Calculated properties

At the MACE-MPA-0+D3(BJ) (machine-learned potential) level, trigonal Mg2Al2Se3Te2 (space group P-3m1) shows a K0 of 37 GPa.
At the DFT (LDA) level, Ge substituting for In in Mg2La3In (space group C2/m) (1 in 4) (remark: doubtful: it includes the strain energy of another functional's geometry) shows a substitution energy of -0.39 eV.
At the DFT-PBEsol level, phosphorus at the oxygen position (5-fold site) in orthorhombic Ca2ZrO4 (space group Pbam) (1/16 substitution) shows a total spin magnetic moment of the cell of 1 μ_B and a largest local magnetic moment (spin contribution) of 0.450 μ_B.
According to WC, a neutral oxygen vacancy in hexagonal BaCdOPo (space group P6_3mc) (32-atom supercell, elemental reference states) (remark: doubtful: it includes the strain energy of another functional's geometry) has a formation energy E_f of 3.92 eV.